Simulation summary

1. La$_{3}$Bi$_{3}$O$_{11}$ [Pn$\bar{3}$], (110) facet: r²SCAN (remark: perhaps lowered by a distortion) γ$_{surf}$ 0.51 J/m^2
2. La$_{2}$RuN$_{3}$ [Immm]: r²SCAN volume per atom 15.5 Å^3/atom
3. Cu2SiSe2S [Cmc21]: HSE06 computed E$_{gap}$ 1.89 eV
4. Hf$_{2}$PdSb$_{3}$ [P$\bar{4}$m2]: r²SCAN volume per atom 22.1 Å^3/atom
5. chalcopyrite MgSnAs$_{2}$, (110) facet: band alignment in G0W0 (on r2SCAN's bands) (remark: about 0.3 eV less on a face of like energy) E$_{vac}$ − E$_{VBM}$ (G0W0, lowest-energy surface) 5.97 eV, G0W0 electron affinity 4.48 eV
6. thorium titanate (ThTi$_{2}$O$_{6}$) [C2/c], (111) facet: the study of adsorption in HSE06 (starting from r2SCAN's structures) E$_{ads}$ of OH (HSE06) 1.87 eV
7. Co$_{2}$Be [I4/mmm], (102) facet: r²SCAN electron work function 4.88 eV
8. K$_{2}$Sn$_{2}$Se$_{3}$ [I2$_{1}$3]: r2SCAN+rVV10 net magnetic moment μ 0.00 Bohr magnetons per atom
9. ordered Ga$_{0.5}$Al$_{0.5}$N [P3m1]: r²SCAN (remark: no self-trapped carrier was found) hole self-trapping energy 0.00 eV
10. L12 TiIr$_{3}$, (211) facet: r²SCAN electron work function 4.65 eV
11. Zr$_{2}$Au$_{3}$ [P4/nmm], (110) facet: r2SCAN+rVV10 γ$_{surf}$ 1.64 J/m^2
12. CrB-type molybdenum monoboride: derived from r2SCAN, and from the RPA on the lowest face (on RPBE's orbitals, with r2SCAN's relaxation) shear modulus × atomic spacing / surface energy (RPA) 15.4
13. Hf6In2N [P-3m1], (10-10) surface: r²SCAN electron work function 4.11 eV
14. protoenstatite (magnesium metasilicate): an optimally tuned hybrid (PBE-based) offset of the lowest direct gap above the band gap, calculated with the optimally tuned hybrid 0.00 eV, tuned short-range Hartree–Fock exchange fraction 37.8 %, ⟨r²⟩ − ⟨r⟩² of the Wannier function used for tuning 0.83 Å²
15. Hg4SeS3 [P3121], neutral Hg vacancy, Hg-rich: r²SCAN formation energy E$_{f}$ 1.88 eV
16. Zn$_{15}$RhO$_{16}$ [Cm]: r2SCANh volume per atom 11.9 Å^3/atom